clean (100) surface of TiN, MoCl5 adsorbed on a full inhibitor layer of butylsilane (bound by SiH3(nBu) → SiC4H11* + ½ H2; 5.6 per nm²), less one molecule per cell,, cell footprint 1.78 nm² | transition-state theory on optB88-vdW//r²SCAN+rVV10 (remark: not checked against measurements; the adsorbed precursor is ionized, so this holds only at about one per cell; with estimated vibrations) | activation energy for molecular desorption from the Arrhenius equation at 400 °C 1.04 eV | log10 of the molecular desorption rate constant in s⁻¹ at 250 °C 6.8 | log10 of the molecular desorption rate constant in s⁻¹ at 400 °C 9.1 | log10 of the molecular desorption rate constant in s⁻¹ at 550 °C 10.5